Calculations on Sc$_3$Sb$_2$Bi (P6$_3$/mmc) with WC (remark: doubtful: it includes the strain energy of another functional's geometry) yield a formation enthalpy of -0.91 eV per atom. Calculations on CaCoS2O8 (C2/m) with HSE06 yield a formation enthalpy of -1.99 eV per atom. Calculations on Bi$_2$Zn$_2$Cd (P$\bar{3}$m1) with PET-OMAD-S (machine-learned potential) yield a formation enthalpy of 0.12 eV per atom. Calculations on HgPb$_5$O$_6$ (C2/m) with r2SCAN yield a formation enthalpy of -0.95 eV per atom. Calculations on Bi$_2$SnMg (I$\bar{4}$2d) with r2SCAN yield a formation enthalpy of -0.06 eV per atom. Calculations on HfTa$_2$Ge$_3$C$_6$ (P3m1) with MACE-MPA-0 (machine-learned potential) yield a formation enthalpy of 0.18 eV per atom. With HSE06+D3(BJ), we obtain for YHBrI (P$\bar{3}$m1) a formation enthalpy of -1.79 eV per atom. Calculations on Tl$_3$TeO$_3$F$_3$ (R3) with r2SCAN yield a formation enthalpy of -1.53 eV per atom.